Simulation summary

formula, symmetry, system, functional, remark, result
InGaZnO4 in a low-density amorphous state at 5.24 g/cm³, -, "Ga atom (bonded to 3 O; to 4 O without the defect; 2.76 Å from the defect) at an O vacancy (charge +2; the missing O was bonded to 2 Ga and 1 Zn; nearest metals Ga at 2.3 Å, Ga at 2.8 Å, Zn at 3.4 Å and In at 4.0 Å)", r2SCAN meta-GGA, such values missed their lab check; a learned potential made the glass, quadrupole coupling C_Q of ⁷¹Ga 60.6 MHz; field-gradient asymmetry η 0.12
SiFI2 adsorbed on the (111) facet of CoSi2 with Si as the terminating layer, -, -, r²SCAN+rVV10//rev-vdW-DF2, the same calculation in rev-vdW-DF2 missed its lab check, "formation energy (against HF(g), SiH4(g), HI(g) and H2(g)) -4.07 eV"
cubic Mo, Im-3m, "Ti_Mo-C_i pair, 3.52 Å pair in a 108-site cell, 2 host atoms common to both first shells, C–Mo coordination number 6", r2SCAN meta-GGA, "not checked against measurements; the interaction reaches far, so further shells and periodic images may matter", binding energy (positive if they attract) 0.083 eV
"free-standing HfO2 slab (parent phase: tetragonal P42/nmc, orientation: (101), cation layers: 6)", -, "hkl for a 3.6 × 3.6 × 5.2 Å cell, bare, 2 × (Hf → Gd) and 1 V_O per 45 Å² cell, dopants mid-slab", PBEsol on r²SCAN+rVV10 geometries, not checked against measurements; the doped film is only metastable, solution energy (taking up bixbyite Gd2O3 and giving off monoclinic HfO2) -0.241 eV per Gd; magnitude of the change on doping in the vacuum-level step 0.38 eV
amorphous Ga-Zn-O with Ga:Zn = 1:5, -, "Zn atom (bonded to 3 O; to 4 O without the defect; 1.89 Å from the defect) at an O vacancy (charge +2; the missing O was bonded to 4 Zn; nearest metals Zn at 1.9 Å, Zn at 2.4 Å, Zn at 2.7 Å, Zn at 2.8 Å and Ga at 3.1 Å)", r2SCAN meta-GGA, such values missed their lab check; a learned potential made the glass; includes a lasting rearrangement of the glass, quadrupole coupling C_Q of ⁶⁷Zn 50.1 MHz; field-gradient asymmetry η 0.64
"2-atom Cu cluster on bare NiSi(010), in the setting Pnma, whose b is the shortest axis", -, "putative ground state, reactive adsorption included", RPBE, "the same calculation in r2SCAN+rVV10 missed its lab check; may include a change of the surface itself; it reacts with the surface, and a lower structure may well be missing; the thin slab distorts; the surface is metastable, as it has a lower form", binding energy per atom against isolated adatoms (positive if bound) 0.00 eV; energy per atom relative to the bulk metal -0.16 eV; binding energy per atom against free atoms (positive if bound) 3.20 eV
4H-SiC, -, "vacancy–P defect pair (V_Si–P_C), hexagonal (h) Si site and quasicubic (k) C site, spin moment 0 μB (q = -1) and 1 μB (q = -2), metastable at q = -2", HSE06 hybrid DFT, the same atoms are lower as another defect; such energies were too low in their lab check, vertical photoionization energy (electron release from charge -2) 1.04 eV; vertical emission energy if radiative (hole capture at charge -2) 2.10 eV
dissociation of gaseous GeF3(OH) into GeF3 and OH, -, -, ωB97M-V//ωB97X-D3(BJ), not checked against measurements, bond dissociation energy at 0 K 4.34 eV
a stack of pseudomorphic Si0.75Ge0.25 on Si(001), -, interface 1, r2SCAN meta-GGA, not checked against measurements, conduction band offset (CBM of Si less that of Si0.75Ge0.25) -0.05 eV
"Pca2₁ HfO2 with 6.25% Sc on cation sites, compensated by vacancies on 1.56% of O sites", -, "(111) growth plane, -2% biaxial strain, disorder represented by a single quasi-random Hf30Sc2O63 supercell", r²SCAN+rVV10, not checked against measurements, lattice constant a 5.175 Å; lattice constant b 4.979 Å; lattice constant c 5.032 Å
hydroxyl-covered α-Al2O3(0001) surface bearing 15.3 bridging OH groups nm⁻², -, "reaction O-AlMeCl* + H2O → O-AlCl(OH)* + CH4 (co-reactant's ligand exchange; following O-H* + AlMe2Cl → O-AlMeCl* + CH4; the grafted Al is bonded to one O and two OH of the surface), surface cell area 1.37 nm²", RPBE//r²SCAN+rVV10, not checked against measurements, "adsorption energy before reaction (negative if bound) -0.24 eV; reaction energy (from the separated reactants to the separated products) -1.78 eV; reaction energy (from the separated reactants to the adsorbed products, before desorption) -1.70 eV; desorption energy of the gaseous product -0.08 eV"
gas-phase reaction WO(OtBu)4 → WO(OH)(OtBu)3 + Me2C=CH2, -, -, ωB97M(2)//ωB97M-V, not checked against measurements, activation enthalpy at 298 K (one step) 191.5 kJ/mol